BEEF-vdW run on BaScAs (space group P4/nmm), (101) surface, 4.0 Å film finished: calculated E_g = 0.00 eV
r2SCAN+D4 run on tetragonal As2Hg (space group I4122) finished: calculated E_g = 0.00 eV
r²SCAN run on Rb, (001) film, with a thickness of about 11 Å finished: calculated E_g = 0.00 eV
HSE run on tetragonal MgO4S (space group I41/amd), (110) face, 4.7 Å thick layer finished: calculated E_g = 6.86 eV
HSE run on CaV2Ga4 (space group I4/mmm) finished: calculated E_g = 0.00 eV
HSE run on hexagonal Fe3Si (space group P63/mmc), (0001) face, 8.1 Å thick layer finished: calculated E_g = 0.00 eV; vs experimental value: bulk Fe3Si (Fm-3m): band gap = 0 eV (metallic, no gap)
HSE run on monoclinic CdCs2GeO2S2 (space group C2) finished: calculated E_g = 3.10 eV
DFT-LDA run on ScZr4N5 (space group I4/m) finished: calculated E_g = 0.00 eV
HSE run on hexagonal Ge2Hf (space group P6222), (0001) face, 7.0 Å thick layer finished: calculated E_g = 0.00 eV; vs experimental value: bulk Ge2Hf (Cmcm): band gap = 0 eV (a metal, no gap)
GGA-PBEsol run on trigonal Cd3MgS3Se (space group P3m1), (11-20) face, 4.1 Å thick layer finished: calculated E_g = 2.51 eV
HSE run on Ti2Pd (space group Fmmm) finished: calculated E_g = 0.00 eV
HSEsol run on Ru2Co (space group P-6m2), (11-20) surface, 6.6 Å film finished: calculated E_g = 0.00 eV